First-principles data

Crystal; System; Functional; Remark; Transition-state energy relative to the separately adsorbed reactants [eV]
Langmuir–Hinshelwood step MoCl₅* + H* → MoCl₄* + HCl* on the (110) surface of Mo precovered with 10.7 H per nm²; A = 1.12 nm²; rev-vdW-DF2; "this method missed its lab check on clean surfaces' barriers; the layer rearranges into a higher form than its reference, and a lower one may exist; an adsorbed state may be short-lived; it may split as it lands; a ligand has nearly left the adsorbed molecule; only an estimate, as no saddle converged"; 1.76
CH₂CHO + O → CH₂CO + OH reaction with all species adsorbed on Ru(0001); -; optB88-vdW//rev-vdW-DF2; the same calculation in rev-vdW-DF2 missed its lab check; 1.44
RhF₆ + Zn → RhF₅ + ZnF reaction with all species adsorbed on Rh(111); -; rev-vdW-DF2; "this method missed its lab check; the path may rise further; a lower minimum lies just before the saddle; only an estimate, as no saddle converged; the top lies below the separated reactants or products"; -0.13
reaction Ir(cod)(Cp)* + O* → Ir(Cp)* + cyclo[CH(O)CH2CH2CHCHCH2CH2CH]* on Ir(211); cod: 1,5-cyclooctadiene; optB88-vdW//rev-vdW-DF2; "the same calculation in rev-vdW-DF2 missed its lab check; a much lower path may exist; only an estimate, as no saddle converged"; 5.14